| Formula | Space group | System | Theory | Remark | Computed Eg^dir [eV] | experiment |
|---|---|---|---|---|---|---|
| H4AsF | P63mc | - | HSE06@PBE | - | 5.962 | - |
| lead zirconate titanate 50/50 | P4/mmm | - | LDA | - | 1.633 | - |
| InAl5P6 | Cm | - | r²SCAN+rVV10 | - | 2.156 | - |
| Ga3PAs2 | Imm2 | - | PBE0@PBE | - | 1.971 | - |
| wurtzite MgO | P63mc | - | PBEsol | - | 3.386 | MgO (rocksalt, Fm-3m): band gap = 7.77 eV (300 K) |
| GeSi2O6 | C222 | ε_biax = -1.5% in the (001) plane, all other strains zero | HSE06@PBE | - | 6.581 | - |
| RbH8InN4 | P4/n | -1.5% (001) biaxial strain | PBE | - | 2.809 | - |
| pyrite-type RuS2 | Pa-3 | at 3 GPa | GW (G0W0 from PBEsol) | - | 0.900 | RuS2 (Pa-3) at ambient pressure: smallest direct gap = 1.85 eV |
| Cd4P6ICl | C2 | +0.8% (010) biaxial strain | r2SCAN | - | 1.835 | - |
| ordered Hf0.5Zr0.5Se2 | P-4m2 | - | HSE06@PBE | doubtful: the step to a band edge, which was taken from another method's bands, may not hold here | 1.183 | - |
| bismuth iodide | - | 2D sheet | r2SCAN | - | 3.055 | - |
| ScInO3 | P6_3/mmc | at 6 GPa | LDA | - | 2.517 | - |
| Al4P3N | P-43m | - | GW (G0W0 from PBEsol) | - | 1.466 | - |
| ZnAlPS | R3m | - | HSE06@PBE | - | 3.003 | - |
| Si2GeN4 | P21/m | +2.4% biaxial strain in the (100) plane, other dimensions held | GFN1-xTB (tight binding) | - | 3.320 | - |
| Pb2HfTiO6 | P4mm | +2% (001) biaxial strain | PBE | - | 2.726 | - |
| Tl2SnCl6 | Fm-3m | +1.6% biaxial strain in the (110) plane | PBE | - | 2.470 | - |
| LiBaBi | P-6m2 | - | PBE0 | - | 1.481 | - |
| Ga5P2As2Sb | Cm | -1% (001) biaxial strain | LDA | - | 0.454 | - |
| MoSTe | - | 2D sheet, under an in-plane biaxial strain of +3% | HSE06@PBE | - | 1.682 | - |
| inverse spinel cadmium orthostannate | Imma | - | HSE06@PBE | - | 1.709 | - |
| Rb2AgSb | Cmcm | -0.8% (100) biaxial strain | HSE06@PBE | - | 1.862 | - |
| HgAsNI2 | Amm2 | at 6 GPa | HSE06@PBE | - | 1.621 | - |
| In2GeSiO7 | Cm | - | PBE0@PBE | - | 5.032 | - |